Computed values

[r2SCAN+rVV10] C14H8Cl4N2OS [#2]: mean Bader basin volume (C) = 9.5 Å³, mean Bader basin volume (H) = 5.5 Å³, mean Bader basin volume (O) = 18.1 Å³, mean Bader basin volume (N) = 13.3 Å³, mean Bader basin volume (S) = 30.1 Å³, mean Bader basin volume (Cl) = 29.2 Å³
[DFT (r2SCAN)] ZnNiSrGe2 [#119]: mean Bader basin volume (Sr) = 17.9 Å³, mean Bader basin volume (Ni) = 16.0 Å³, mean Bader basin volume (Zn) = 15.0 Å³, mean Bader basin volume (Ge) = 22.0 Å³
[r2SCAN+rVV10] protactinium tetrachloride (PaCl4) [#141]: mean Bader basin volume (Pa) = 18.6 Å³, mean Bader basin volume (Cl) = 28.2 Å³
[r2SCAN+rVV10] PuTe3 [#63]: mean Bader basin volume (Pu) = 21.7 Å³, mean Bader basin volume (Te) = 33.4 Å³
[r2SCAN+rVV10] C17H14FeO3 [#2]: mean Bader basin volume (Fe) = 9.2 Å³, mean Bader basin volume (H) = 6.4 Å³, mean Bader basin volume (C) = 10.3 Å³, mean Bader basin volume (O) = 19.4 Å³
[DFT (r2SCAN)] ordered LaSn0.5Ge0.5 [#11]: mean Bader basin volume (La) = 26.1 Å³, mean Bader basin volume (Sn) = 35.4 Å³, mean Bader basin volume (Ge) = 31.2 Å³
[r2SCAN+rVV10] CdPaI2F6 [Cmmm]: mean Bader basin volume (Cd) = 16.8 Å³, mean Bader basin volume (Pa) = 15.9 Å³, mean Bader basin volume (I) = 40.9 Å³, mean Bader basin volume (F) = 17.2 Å³
[DFT (r2SCAN)] jadarite (LiNaHSiB3O8): mean Bader basin volume (Na) = 9.1 Å³, mean Bader basin volume (Li) = 3.0 Å³, mean Bader basin volume (H) = 2.1 Å³, mean Bader basin volume (Si) = 2.8 Å³, mean Bader basin volume (B) = 1.3 Å³, mean Bader basin volume (O) = 15.8 Å³
[DFT (r2SCAN)] HgBaF4 [#15]: mean Bader basin volume (Ba) = 23.8 Å³, mean Bader basin volume (Hg) = 19.8 Å³, mean Bader basin volume (F) = 15.7 Å³
[DFT (r2SCAN)] Ti2ScN2 [#71]: mean Bader basin volume (Sc) = 10.9 Å³, mean Bader basin volume (Ti) = 12.7 Å³, mean Bader basin volume (N) = 12.7 Å³
[r2SCAN+U] Mn2Li3Cl8 [#12]: mean Bader basin volume (Li) = 3.6 Å³, mean Bader basin volume (Mn) = 10.4 Å³, mean Bader basin volume (Cl) = 29.7 Å³
[r2SCAN+rVV10] C20H12FeN8Pt [#2]: mean Bader basin volume (Fe) = 7.5 Å³, mean Bader basin volume (Pt) = 23.2 Å³, mean Bader basin volume (C) = 10.7 Å³, mean Bader basin volume (N) = 14.8 Å³, mean Bader basin volume (H) = 6.5 Å³
[DFT (r2SCAN)] In2Pt4YLa [#187]: mean Bader basin volume (La) = 20.6 Å³, mean Bader basin volume (Y) = 14.6 Å³, mean Bader basin volume (Pt) = 24.1 Å³, mean Bader basin volume (In) = 18.6 Å³
[DFT (r2SCAN)] niobium dioxide (NbO2) [#5]: mean Bader basin volume (Nb) = 11.0 Å³, mean Bader basin volume (O) = 13.8 Å³
[r2SCAN+rVV10] C18H17NO4 [#4]: mean Bader basin volume (C) = 9.6 Å³, mean Bader basin volume (H) = 6.5 Å³, mean Bader basin volume (O) = 16.6 Å³, mean Bader basin volume (N) = 11.3 Å³
[DFT (r2SCAN)] AgIrRb2H6 [#164]: mean Bader basin volume (Rb) = 30.0 Å³, mean Bader basin volume (Ir) = 18.8 Å³, mean Bader basin volume (Ag) = 25.4 Å³, mean Bader basin volume (H) = 10.0 Å³
[DFT (r2SCAN)] PaCrAl [C2/m]: mean Bader basin volume (Pa) = 23.3 Å³, mean Bader basin volume (Cr) = 16.2 Å³, mean Bader basin volume (Al) = 16.3 Å³
[DFT (r2SCAN)] Ga6Ba5 [#65]: mean Bader basin volume (Ba) = 33.3 Å³, mean Bader basin volume (Ga) = 34.3 Å³
[DFT (r2SCAN)] CdK2SiO4 [#29]: mean Bader basin volume (K) = 19.0 Å³, mean Bader basin volume (Cd) = 17.3 Å³, mean Bader basin volume (Si) = 2.9 Å³, mean Bader basin volume (O) = 17.0 Å³
[DFT (r2SCAN)] PdSbO4 [#13]: mean Bader basin volume (Pd) = 12.2 Å³, mean Bader basin volume (Sb) = 9.3 Å³, mean Bader basin volume (O) = 11.9 Å³
[r2SCAN+rVV10] Ta2CoS5 [#63]: mean Bader basin volume (Co) = 11.2 Å³, mean Bader basin volume (Ta) = 11.8 Å³, mean Bader basin volume (S) = 24.4 Å³
[DFT (r2SCAN)] LaRh3Bi2 [P21/m]: mean Bader basin volume (La) = 22.0 Å³, mean Bader basin volume (Rh) = 20.2 Å³, mean Bader basin volume (Bi) = 24.5 Å³
[DFT (r2SCAN)] ZnPt5Fe4 [#123]: mean Bader basin volume (Fe) = 10.0 Å³, mean Bader basin volume (Pt) = 17.8 Å³, mean Bader basin volume (Zn) = 10.2 Å³
[DFT (r2SCAN)] Zn2YLaGe2 [#194]: mean Bader basin volume (La) = 23.3 Å³, mean Bader basin volume (Y) = 16.7 Å³, mean Bader basin volume (Zn) = 18.3 Å³, mean Bader basin volume (Ge) = 26.8 Å³